Calculated properties

PBEsol run on Al₄GaScN₆ (P3m1, trigonal), neutral missing Al atom (site 3 of 4), simulation box of 36 atoms finished: total magnetic moment per cell = 2.999 μ_B, largest local magnetic moment (spin contribution) = 0.526 μ_B
MS-B86bl run on Cr₃Nb₂Ta₂ (P3m1, trigonal) (remark: doubtful: it includes the strain energy of another functional's geometry) finished: formation energy from the elements = 0.08 eV atom⁻¹
PBEsol run on Ni₂Co(001) surface (I4₁/amd, tetragonal), 5.2 Å thick film (remark: doubtful) finished: spin polarisation near the Fermi level = -80.04 %
r2SCAN run on InSb₅Se₄Te₅, neutral Sb on the Se site (site 1 of 4) in a sheet, simulation box of 30 atoms finished: thickness between the outermost atoms = 7.378 Å, mean outward relaxation of the nearest neighbours around the defect = -0.063 Å, maximum host-atom displacement = 0.304 Å
DD-r2SCANH run on Tl2PtCl5Br (I4mm), neutral Pt vacancy, 36-atom cell finished: calculated largest eigenvalue gap in the neighborhood of the Fermi level = 3.459 eV, calculated gap between the highest occupied and lowest unoccupied levels = 3.459 eV
rev-vdW-DF2 run on Sn₂Zr₆O (P4/mnc, tetragonal) finished: electronic density of states near the Fermi level (within about 0.4 eV) = 0.696 states/eV per atom
HSE06 run on Cd₃K₃OCl₈ (P1, triclinic), pair in the middle configuration (remark: doubtful: it includes the strain energy of another functional's geometry) finished: E(pair) − E(isolated defects) = 0.068 eV
GAM run on famatinite Cu₃SbS₄, N-for-S substitution, 25% N doping finished: electronic density of states near the Fermi level (within about 0.4 eV) = 0.532 states/eV per atom